Within LAK on r2SCAN geometries, an O atom (bonded to 2 Ga and 1 Zn; 3.39 Å from the defect) at an O vacancy holding one H (charge -1; as H on metal; the missing O was bonded to 3 Ga; nearest metals Ga at 1.2 Å, Ga at 1.8 Å, Ga at 2.8 Å, Ga at 2.9 Å and Zn at 3.5 Å) in amorphous gallium-zinc oxide (2:1 Ga:Zn) (remark: such values missed their lab check; a learned potential made the glass; metals trap two of the electrons) is found to have a C_Q (e²qQ/h) of ¹⁷O of 5.22 MHz.

Within PBE0-D3(BJ)//ωB97X-D3(BJ), the gas-phase dissociative electron attachment e⁻ + Ti(NMe2)3(O2CH) → Ti(NMe2)3⁻ + O2CH (remark: not checked against measurements; a ground state's spin is unsure) is found to have a minimum energy thermochemically required for the reaction at 0 K of 4.71 eV.

Ti on Hf's site in HfZrO4 [Pc] (net spin 1 μB at charge -1 and 2 μB at charge -2) was studied in DFT-r2SCAN (remark: from an extrapolated curve; such values missed their lab check), where its relaxation energy in charge state -2, from the equilibrium geometry of charge state -1 equals 0.59 eV and its Huang–Rhys factor S for relaxation in charge state -2 from the geometry of charge state -1 equals 10.

Within LAK + Landauer transport, Zn at the Σ5 (310)[001] symmetric tilt boundary in body-centred cubic W (solute in place of W, solute density per area 3.15 nm⁻²) (remark: the same calculation in r2SCAN missed its lab check on pure metals' clean boundaries; may not be converged) is found to have a change in specific resistance relative to the clean grain boundary of 0.7 fΩ m², a resistance-area product of 1.98 fΩ m², a 1 − T̄ (T̄ = mean electron transmission probability) of 60.3 % and a Landauer conductance per unit cross-sectional area of 0.3043 ×10¹⁵ S/m².

an extra hydrogen atom in an interstitial position near the boundary between HfO$_{2}$ (amorphous) and WSe$_{2}$ (monolayer) (5.3 Å from interface 1 in a-HfO$_{2}$, bonded to 1 O for q = +1 and to 3 Hf for q = -1) was studied in r2SCAN+rVV10 (remark: one site in one model; shallow levels aren't counted; its depth differs with its charge), where its q$_{stable}$ at E$_{F}$ = E$_{V}$(monolayer WSe$_{2}$) equals 1 e and its thermodynamically stable charge state q at E$_{F}$ = E$_{c}$ of monolayer WSe$_{2}$ equals -1 e.

Within DFT-r2SCAN, a Ga atom (bonded to 4 O; 3.07 Å from the defect) at an O vacancy (charge +2; the missing O was bonded to 3 Ga; nearest metals Ga at 2.0 Å, Ga at 2.2 Å, Ga at 2.2 Å, Ga at 3.1 Å and Ga at 3.6 Å) in amorphous gallium-zinc oxide (5:1 Ga:Zn) (remark: such values missed their lab check; a learned potential made the glass) is found to have a quadrupole interaction constant C_Q of the ⁷¹Ga nucleus of -23.6 MHz and an EFG asymmetry parameter η of 0.81.

Mn on Ti's site in rutile TiO2 [P42/mnm] (charge -2, spin 5/2, about D2h symmetry, nucleus: Mn with 6 O at 2.07 to 2.11 Å, part of the defect and with the most spin) was studied in r2SCAN on HSE06 geometries (remark: transition-metal guests' couplings missed their lab check; the orbital term is left out, and may be large), where its isotropic ⁵⁵Mn HFC a$_{iso}$ equals -124 MHz and its uniaxial hyperfine parameter b of manganese-55 (defined by A∥ = a + 2b) equals 1.10 MHz.

Within RPBE, CdTe [F-43m] (in shear on (110) along [1-10], other stresses relaxed) is found to have a shear stress (true) at 1.4% applied shear strain of 0.11 GPa, a shear stress (true) at 3.5% applied shear strain of 0.28 GPa, a shear stress (true) at 7% applied shear strain of 0.56 GPa, a shear stress (true) at 10.5% applied shear strain of 0.82 GPa, a shear stress (true) at 14% applied shear strain of 1.07 GPa and a shear stress (true) at 17.5% applied shear strain of 1.30 GPa.

Within DFT-r2SCAN, RuSi [Pm-3m] (in shear on (110) along [1-10], other stresses relaxed) (remark: past the first instability in r2SCAN) is found to have a deformation energy (14% strain in shear) of 135.9 meV/atom, a deformation energy (15.9% strain in shear) of 167.7 meV/atom, a deformation energy (17.5% strain in shear) of 192.9 meV/atom, a deformation energy (19.2% strain in shear) of 220.2 meV/atom and a deformation energy (21% strain in shear) of 246.6 meV/atom.

A C atom (bonded to 2 H and 2 C; C-C 1.51 to 1.52 Å) of intact adsorbed (benzene)(1,3-cyclohexadiene)ruthenium on dried amorphous SiO$_{2}$ surface with strained, exposed Si and a free OH density of 1.4 nm⁻² (coverage 0.69 × 10¹⁴ cm⁻²) was studied in PBEsol ΔSCF on r2SCAN+rVV10 geometries (remark: its lab check passed, but had no case like this; one small patch, and a learned potential made the glass; the surface is metastable, as it has a lower form), where its C 1s BE (vs. E$_{vac}$ of the adsorbate-free surface, one-point calibration to experiment) equals 291.36 eV.

Within LAK on r2SCAN geometries, a Zn atom (bonded to 3 O; 3.97 Å from the defect) at an O vacancy with one H 4.0 Å away (charge +1; as H on metal; the missing O was bonded to 1 In and 2 Zn; the metals nearest to the vacant site are Zn at 1.8 Å, In at 2.2 Å, Zn at 2.3 Å, In at 2.8 Å and Ga at 3.1 Å) in amorphous InGaZnO$_{4}$ quenched at 270 K/ps (remark: such values missed their lab check; a learned potential made the glass; includes a lasting rearrangement of the glass) is found to have a ⁶⁷Zn C_Q of 39.0 MHz.

Within harmonic transition-state theory on RPBE//rev-vdW-DF2, Cl elimination from adsorbed Si$_{2}$Cl$_{6}$ to adsorbed SiCl$_{2}$SiCl$_{3}$ on Si-terminated PtSi(011) (lattice axes b < a < c) carrying 5.1 F/nm² (cell cross-section 1.58 nm^2) (remark: the layer rearranges into a higher form than its reference, and a lower one may exist; may be too fast, as any rise to the separated fragments isn't counted) is found to have a log10(reaction probability per collision from the gas) at 300 °C, site blocking by the layer ignored of -41.5.

Within DD-PBE0 on HSE06 geometries, a Be substitutional on Ga adjacent to a Mn substitutional on Ga in hexagonal GaN (charge +1, spin 1, about Cs symmetry, nucleus: Ga with 4 N at 1.93 to 2.03 Å, 3.22 Å from the atom with the most spin, mean of 2 alike) (remark: the isotropic part lacks core polarization) is found to have an A$_{iso}$(⁶⁹Ga) of 21.0 MHz and an axial hyperfine coupling constant b of ⁶⁹Ga (with A∥ = a + 2b) of 1.48 MHz.

the gas-phase dissociative electron attachment e⁻ + TaF4(SMe) → TaF3(SMe)⁻ + F was studied in CCSD(T)//ωB97X-D3(BJ) (remark: not checked against measurements), where its minimum energy thermochemically required for the reaction at 0 K equals 4.29 eV.

tetragonal TaAl$_{3}$ [I4/mmm, tetragonal] (D0₂₂ type, tensile loading along [001] superimposed on 8 GPa hydrostatic pressure held fixed, remaining stresses relaxed, stress and strain referred to the pressurized reference state) was studied in DFT-r2SCAN (remark: past the first instability in r2SCAN), where its minimum eigenvalue of the acoustic tensor at 17.5% tensile strain equals 28.9 GPa, its minimum eigenvalue of the acoustic tensor at 20% tensile strain equals 21.2 GPa and its minimum eigenvalue of the acoustic tensor at 22.5% tensile strain equals 6.7 GPa.

Within G0W0@ωB97X-D3(BJ)//ωB97X-D3(BJ), gaseous HfF(OH)3 (name: fluorotrihydroxohafnium) (remark: not checked against measurements) is found to have an E$_{B}$ of occupied level 7 (numbered from the HOMO, degenerate levels grouped) of 17.0 eV, an E$_{B}$ of occupied level 8 (numbered from the HOMO, degenerate levels grouped) of 17.5 eV, an E$_{B}$ of occupied level 9 (numbered from the HOMO, degenerate levels grouped) of 30.4 eV and an E$_{B}$ of occupied level 10 (numbered from the HOMO, degenerate levels grouped) of 34.9 eV.

Within DFT-r2SCAN, Ge migration by the interstitial mechanism in Ti2AlC [P63/mmc] is found to have a local magnetic moment on Ge in the transition state of 0 Bohr magnetons, a relaxation volume ΔV$_{rel}$ at the transition state of 9.8 Å3, a nearest germanium-aluminum distance at the transition state of 2.36 angstrom and a nearest germanium-titanium distance at the transition state of 2.61 angstrom.

MoHCp(CO)3 adsorbed on Mo(110) precovered with 9.1 CO per nm² (cell cross-section 1.75 nm^2) was studied in r2SCAN+rVV10//rev-vdW-DF2 (remark: the same calculation in rev-vdW-DF2 missed its lab check on clean surfaces; an adsorbed state may be short-lived; it may split as it lands), where its change in E$_{ads}$ with respect to the pristine surface (positive = less strongly bound) equals 1.39 eV.

Br (one atom) on suspended Stone-Wales-defective graphene was studied in r2SCAN+rVV10 (remark: r2SCAN+rVV10 missed the one such barrier measured; bonds of the sheet break open), where its E(TS) − E(sheet) − E(free atom) for passage through the sheet equals 6.54 eV, its energy relative to ½ Br$_{2}$ at the transition state for passing through equals 7.69 eV and its energy relative to an adatom on the pristine sheet, at the transition state for passing through equals 7.28 eV.

Within LAK on r2SCAN geometries, an O atom (bonded to 4 In; 2.90 Å from the defect) at an O vacancy holding one H (charge -1; as H on metal; the missing O was bonded to 4 In; nearest metals In at 1.6 Å, In at 2.0 Å, In at 2.3 Å, In at 2.7 Å and In at 3.8 Å) in amorphous indium gallium zinc oxide with an atomic ratio of In:Ga:Zn = 4:1:1 (remark: such values missed their lab check; a learned potential made the glass; it may ionize in a larger cell; metals trap two of the electrons, and in HSE06 such forms are almost never as stable as charge +1) is found to have a C_Q (e²qQ/h) of ¹⁷O of -2.55 MHz.

O at an interstitial site adjacent to a vacancy on the Al sublattice in cubic ScAl [Pm$\bar{3}$m, cubic] was studied in LAK + defect scattering theory (remark: not checked against measurements), where its dρ_0/dc (c → 0) equals 19.5 μΩ cm per at.%.

Within PBEsol ΔSCF on r2SCAN+rVV10 geometries, a surface Ta atom (bonded to 10 Ta, and to F of the adsorbate; 0.1 Å above the adsorbate-free surface's top heavy atom; one of 4 alike) beside reacted XeF2 (split into Xe (with no bond to the surface) and 2 × F (on Ta)) on adsorbate-free Ta(110) (coverage 0.81 × 10¹⁴ cm⁻²) (remark: its lab check passed, but had no case like this; other products may be lower) is found to have a Ta 4f7/2 core-level binding energy (CLBE, Fermi-level reference, aligned to one measured peak) of 22.17 eV and a binding energy offset of the tantalum 4f7/2 photoemission peak from the substrate's own peak of 0.61 eV.

Within DFT-HSE06, a vacancy of B next to interstitial H in BN [F-43m] (charge -1, spin 1/2, about Cs symmetry) is found to have a N↑ − N↓ summed over all B atoms of -0.02 electrons, a N↑ − N↓ summed over all H atoms of 0.01 electrons and a N↑ − N↓ summed over all N atoms of 1.00 electrons.

An O atom (bonded to H and C, and to Al of the surface) of intact adsorbed acetic acid on bare (1$\bar{1}$02) surface of α-Al$_{2}$O$_{3}$ (coverage 0.82 × 10¹⁴ cm⁻²) was studied in PBEsol ΔSCF on r2SCAN+rVV10 geometries (remark: not checked against measurements; at best metastable, as a reacted form is lower), where its O 1s core-level shift with respect to the O atom bound to H and C in gaseous AcOH equals -1.57 eV.